According to rev-vdW-DF2, BaCaZnSe3 [Cmcm] has an electron band mass of 0.43 m0. According to LDA+SOC, MgScTi [I4mm] has an electronic density of states near the Fermi level (within about 0.2 eV) of 0.767 states/eV per atom and a Fermi velocity averaged over the Fermi surface of 2.522 10⁵ m/s. According to HSEsol, CaCuPtSi2 [I-4m2] (+1.2% biaxial strain in the (001) plane) has a min. optical phonon freq. at Γ (imag. as negative) of 84.82 cm-1. At the r2SCAN+D3(BJ)-ATM level, Ba2BiNbO6 [R-3] (+2% biaxial (0001) strain at constant perpendicular cell length) (remark: without LO-TO splitting) shows a highest Γ-point phonon frequency of 721 cm-1. According to optB88-vdW, Ba3Ti2S7 [I4/mmm] (at 1 GPa) has a V/N of 24.3 A^3/atom. At the r2SCAN level, HfSc3Ga4Sb4 [I4mm] shows an E_f of -0.52 eV/atom. According to MACE-MPA-0 (machine-learned potential), Sr2As2O2S3 [C2/m] (remark: without LO-TO splitting) has a highest Γ-point phonon frequency of 703 cm-1. At the PBEsol level, Cd3Se2Te [P3m1] shows a min. optical phonon freq. at Γ (imag. as negative) of 18.85 cm-1. At the PBEsol level, AlIn2BNP3 [Cm] shows an incompressibility of 90 GPa. At the PET-OMAD-S (machine-learned potential) level, MgTiIrAl [F-43m] shows an incompressibility of 148 GPa. According to MACE-MPA-0 (machine-learned potential), InGaBi2S2 [Cm] (remark: doubtful: it includes the strain energy of another functional's geometry) has a mixing enthalpy with respect to C2/m InBiS and C2/m GaBiS of 3.366 meV per atom. According to PET-OMat-S (machine-learned potential), BaCuGaSn2 [I4mm] has an elastic modulus C44 of 36.15 GPa, an isotropic Poisson ratio (VRH) of 0.276, a longitudinal acoustic velocity (polycrystalline average) of 3.520 km s⁻¹, a v_t (polycrystal) of 1.957 km s⁻¹ and an elastic Debye temperature θ_D of 220.7 K. According to PBEsol, Pb5S2Se3 [I4/mmm] (remark: doubtful: the gap is so narrow that the bands may be inverted) has an electron band mass of 0.11 m0. According to PBE0, MgHg2SeTe2 [P3m1] has a computed lowest direct bandgap of 0.904 eV. According to PBEsol, B3PAsSb [P3m1] (-1.5% (0001) biaxial strain) has a V/N of 13.9 A^3/atom. According to HSE12s, V2Zn5Fe [C222] (lattice fixed to that of V2AlZn5) has a magnetization M of 1.24 Bohr magnetons per atom. At the r2SCAN+D3(BJ) level, CuAgS4O10 [P-1] (lattice fixed to that of CuAgSe4O10) shows a computed energy band gap of 0.41 eV. According to HSE06, LaSr4 [R-3m] has an E_f of 0.12 eV/atom. At the r2SCAN level, Li2Zn3Al [R-3m] shows an a of 5.118 Å, a c-axis length of 12.54 Å, a density ρ of 4.151 g/cm^3, a nearest-neighbor distance averaged over all atoms of 2.705 Å and a mean interatomic distance between lithium and its 16 nearest neighbouring atoms of 3.034 Å. At the r2SCAN level, Ti2Pt2Ni2InAl [P-4m2] (at 9 GPa) (remark: without LO-TO splitting) shows a highest Γ-point phonon frequency of 354 cm-1. According to PBEsol, ScNi4Cu [F-43m] (at 4 GPa) has a V/N of 11.8 A^3/atom. According to HSE06, SnSi7 [Cm] (-0.8% (001) biaxial strain) has a computed lowest direct bandgap of 1.069 eV, a strain energy per atom of 1.600 meV per atom and an average of the two in-plane principal stresses (tension taken as positive) of -1.492 GPa. At the PET-MAD-S 1.6 (machine-learned potential) level, Ag4Hg [Immm] (remark: without LO-TO splitting) shows a highest Γ-point phonon frequency of 141 cm-1. According to PBEsol, LuInAl2O6 [P-3m1] has an electron band mass of 0.37 m0.